BEEF-vdW predicts that Pd incorporated on the Au sublattice (4-fold site) in GaAu$_2$BaSi in Cmme, no. 67 (on 1 of 12 sublattice sites) has an electronic DOS in a window of about ±0.4 eV centered on the Fermi energy of 0.524 states/eV per atom.